DFT results

Crystal  System  Theory  Remark  Result
In on Si's site near the interface of SiO2 on Si(001)  in the silicon, 3.6 Å away from interface 1  TASK  one site in one model; the same calculation in HSE06 missed its lab check  (0/-1) charge transition level above the Si VBM 0.13 eV
interstitial O near the interfaces of HfO2 on an interfacial SiO2 layer on Si(110)  0.7 Å into the amorphous SiO2 from interface 3, the second interface of SiO2 with HfO2, bonded to 1 Hf + 1 O at charge 0, bonded to 3 Hf at charge -2  r2SCAN  one site in one model; one charge is only metastable; a lower state of another sort isn't counted; the defect moves or rebonds away from this site; its depth differs with its charge; the same calculation in HSE06 missed its lab check  (0/-2) charge transition level above the Si VBM -1.60 eV; (-1/-2) charge transition level above the Si VBM -1.63 eV